First-principles data

[r²SCAN] (101)-oriented RhRuZr₄ surface (space group P4/mmm), 6.2-Å-thick slab: WF = 2.9 eV
[LDA] (100)-oriented ZnHg₃Se₄ surface (space group I-42m), 9.0-Å-thick slab (remark: doubtful: it includes the strain energy of another functional's geometry): specific surface energy = 0.8 J m-2
[DD-RSH-CAM] AuKC₂ (space group P4/mmm), neutral C-on-Au antisite, 32-atom simulation cell (remark: doubtful: the run may have ended in a false, metastable or unconverged electronic or spin state): calculated largest energy gap near the Fermi level = 1.238 eV, calculated E_gap (HOMO-LUMO) = 0.000 eV
[PBEsol+DMFT] FePt5 (space group P4/mmm): long-time d-shell moment in the paramagnet (maximum over sites) = 2.606 μB, maximum equal-time d-shell moment = 2.826 μB
[r2SCAN+D3(BJ)-ATM] Cu₂Mg₂Ba₃Sb₄ (space group P-3m1), Sn atom occupying a Sb lattice site (4-fold site), sublattice concentration 1/16 (remark: doubtful: the moment doesn't fit the electron count, so bands are partly filled on this k-mesh): cell spin magnetic moment = 0.555 μB, max. atomic spin moment m_s = 0.116 μB
[HISS] (11-20)-oriented CaSrNI surface (space group R-3m), 7.7-Å-thick slab (remark: doubtful: it includes the strain energy of another functional's geometry): specific surface energy = 0.5 J m-2
[MACE-MPA-0 (machine-learned potential)] (010)-oriented Zn₂MgO₃ surface (space group Cc), 4.8-Å-thick slab: specific surface energy = 1.2 J m-2
[PBEsol] AlCu₂Ta (space group P4/mmm), neutral Al-on-Cu antisite, vs. pure elements, 32 atoms/cell: formation energy E_f = 0.1 eV
[PBEsol] (010)-oriented Zn₄Ca₃ surface (space group Immm), 6.6-Å-thick slab: specific surface energy = 0.9 J m-2
[PBEsol] CuRhHf₄ (space group P4/mmm): lowest q = 0 optical phonon frequency ν_opt (minus sign if imaginary) = 56.81 cm^-1
[rev-vdW-DF2] Ta₂TiZrN₄ (space group Pmm2), Hf atom occupying a Zr lattice site, -1% biaxial strain in the (001) plane (indexed on the ordered cell), 1 in 4: DOS within ~0.4 eV of E_F = 0.354 states/eV per atom
[r²SCAN] (110)-oriented Zn₄AuPd₃ surface (space group P4/mmm), 10.2-Å-thick slab: specific surface energy = 1.3 J m-2